Calculated properties

| Formula | Case | Functional | Remark | CBM depth below vacuum [eV] |
|---|---|---|---|---|
| hafnium oxide | neutral O vacancy defect in a sheet, periodic cell with 36 atoms | HSE06 | doubtful | 2.94 |